Calculated properties

Formula; Case; Theory; Remark; Result
bond-breaking step that turns adsorbed AlFI2 into adsorbed AlI2 plus fluorine adatom on Al/Ni-terminated NiAl(110); -; optB88-vdW//rev-vdW-DF2; "the same calculation in rev-vdW-DF2 missed its lab check; a bond is so stretched that an adsorbate may be little more than its pieces"; E_TS − E_IS, with the adsorbed reactant as initial state 0.74 eV
BH3* → BH2* + H* on acac-precovered Rh(111) (1.3 acac/nm²); 1.57 nm² cell, acac: acetylacetonate; r2SCAN+rVV10//rev-vdW-DF2; "the same calculation in rev-vdW-DF2 missed its lab check on clean surfaces' barriers; a bond is so stretched that an adsorbate may be little more than its pieces; the slab's lower magnetic state isn't used"; reverse E_a relative to isolated adsorbed products 0.25 eV
single gas-phase pair of neutral Cu and Ge atoms; in the lowest electronic state located; scalar-relativistic r2SCAN; -; "energy spacing of the two most stable electronic configurations identified at an interatomic distance of 0.25 Å 0.93 eV; energy spacing of the two most stable electronic configurations identified at an interatomic distance of 0.3 Å 0.94 eV; energy spacing of the two most stable electronic configurations identified at an interatomic distance of 0.35 Å 0.92 eV; energy spacing of the two most stable electronic configurations identified at an interatomic distance of 0.4 Å 0.20 eV; energy spacing of the two most stable electronic configurations identified at an interatomic distance of 0.45 Å 0.28 eV; energy spacing of the two most stable electronic configurations identified at an interatomic distance of 0.8 Å 0.93 eV"
wurtzite-structure AlN with 12.5% of its cation sites occupied by B; no applied stress, one quasirandom Al42B6N48 supercell, single-domain homogeneous reversal by way of the h-BN-type structure; GGA-PBEsol; not checked against measurements; "ferroelectric switching barrier 268.4 meV per formula unit; reaction energy of polarization switching, E_final − E_initial, without dopant rearrangement 0.1 meV per formula unit"
amorphous SiO2 with 4.1 OH per nm²; "(2,4-dimethylpentadienyl)(ethylcyclopentadienyl)ruthenium adsorbed on a full inhibitor layer of acetic acid (bound by AcOH + OH* → C2H3O2* + H2O; 3.4 per nm²), 1.45 nm² cell, gas at 10 Pa"; transition-state theory on ωB97M-V//r2SCAN+rVV10; "not checked against measurements; crowded by its periodic images; one patch of a glass that a learned potential made; the slab has a lower form; with estimated vibrations"; base-10 logarithm of the equilibrium fractional coverage of the intact adsorbate at 250 °C, without reactions -7.5
(0001) surface of fluorinated α-Al2O3, 10.2 F atoms/nm²; reaction Al* + 3 F* + Sn(acac)2(g) → Al vacancy + AlF2(acac)(g) + SnF(acac)(g) at a top Al atom (originally bonded to 3 F and 3 O), surface: rebuilt, cell area: 1.37 nm²; rev-vdW-DF2//r2SCAN+rVV10; "r2SCAN+rVV10 missed its lab check on which materials etch; the starting site has a lower form; the surface has many rebuilt forms, and lower ones may exist"; overall ΔE per removed atom 2.73 eV
wet chemical oxidation of the Ge-Sn bond in GeSn (cluster model GeH3-SnH3) by HO2⁻ in water; 1 M etchant, 3 extra explicit solvent waters, competing path to the lowest found, oxidation in multiple steps; PBE0-D3(BJ)/SMD//B3LYP-D4; this method missed its lab check; activation free energy at 25 °C (largest rise from the reactants or any earlier minimum) 101.9 kJ/mol
free-standing HfO2 slab (parent phase: monoclinic P21/c, orientation: (-111), cation layers: 3); after in-plane lattice relaxation, areas referred to the as-cut slab, bare surfaces; HSE06 on r2SCAN+rVV10 geometries; "not checked against measurements; the k-mesh can miss a band edge"; mean electron affinity χ of the two faces, referenced to the bulk conduction band minimum 2.32 eV